* Ru(acac)2(CO)2 adsorbed on Ru(0001) precovered with 1.9 acac per nm², 1.59 nm² cell, acac: acetylacetonate: rev-vdW-DF2 shortest ruthenium-ruthenium bond from adsorbate to surface 2.90 Å, d_min(C–Ru), adsorbate C to surface Ru 2.05 Å, d_min(O–Ru), adsorbate O to surface Ru 2.09 Å, maximum C–C bond distance in the adsorbate 1.51 Å, longest Ru-O bond length in the adsorbate 2.13 Å, longest C-O bond length in the adsorbate 1.36 Å